Task: estimate the HSE result for Cl2CsI3 in Amm2.
Answer: calculated direct band gap 2.64 eV

Q: What does r²SCAN give for LiPdBi in F-43m?
A: The mass density is 8.45 g cm⁻³, the signed distance to the hull of all other phases (positive above) is 49 meV/atom, the cohesive energy per atom is 3.07 eV/atom and the N(EF) is 0.46 per eV per atom.

Task: estimate the r²SCAN+rVV10, averaged at 300 K result for ClI2In3 in Cmcm.
Answer: mean hole effective mass mh* 0.33 m_0

Task: estimate the r²SCAN result for langasite-type Ba3Ga2Ge4O14.
Answer: optical dielectric constant 3.41, wavenumber of the lowest optical phonon at the Γ point 87 cm^-1, frequency of the highest optical mode at the Γ point (LO–TO splitting included) 835 cm^-1 and average frequency of the IR-active modes 166 cm^-1